First-principles data

r2SCAN meta-GGA run on SiBi3O7 (C2221) finished: volume = 13.2 Å³/atom
PET-OMat-S (machine-learned potential) run on Co₂AuSe₄ (I4₁/amd, No. 141), neutral Co vacancy (VCo), 28 atoms per supercell, pure elements as reference finished: defect formation enthalpy ΔH_f = 2.04 eV